We ran DFT (r2SCAN) on orthorhombic Tl3IBr2 in Immm and found that its heat of formation is -0.99 eV atom⁻¹.